Crystal & Case & Functional & Remark & Result \\
\hline
Si(111), with one H on each top Si atom & etch step (*Si)SiF3 + H2O2(g) → *Si(OH) + SiF3(OH)(g) (H2O2 breaking the last Si-Si back bond; once the site has reacted with 2 HF), 1.15 nm² cell & transition-state theory on HSE06-D3(BJ)//r²SCAN+rVV10 & r2SCAN+rVV10 missed its lab check on barriers; a lower path may exist & log10 r (r in s⁻¹ per free site) from the gas phase at 1 Torr, 25 °C -13.4; log10 r (r in s⁻¹ per free site) from the gas phase at 1 Torr, 250 °C -6.8; log10 r (r in s⁻¹ per free site) from the gas phase at 1 Torr, 600 °C -3.1; log10 of the rate constant (s⁻¹) from the adsorbed state at 25 °C -6.5; log10 of the rate constant (s⁻¹) from the adsorbed state at 250 °C 1.3 \\
α-cristobalite SiO2(101) with 4.9 single silanols per nm² & etch step (*O)2Si(OH)2 + HCOOH(g) → (*O)Si(OCHO)(OH)2 + *OH (HCOOH breaking the Si-O back bond; once the site has reacted with 1 H2O), 1.63 nm² cell & transition-state theory on HSE06-D3(BJ)//r²SCAN+rVV10 & r2SCAN+rVV10 missed its lab check on barriers & log₁₀ of the barrier-crossing rate (s⁻¹ per free site) from the gas phase at 250 °C and 1 Torr -6.5; log₁₀ of the barrier-crossing rate (s⁻¹ per free site) from the gas phase at 600 °C and 1 Torr -3.7; log10 of the rate constant in s⁻¹ for reaction from the adsorbed state at 25 °C -12.7; log10 of the rate constant in s⁻¹ for reaction from the adsorbed state at 250 °C -2.1; log10 of the rate constant in s⁻¹ for reaction from the adsorbed state at 600 °C 3.6 \\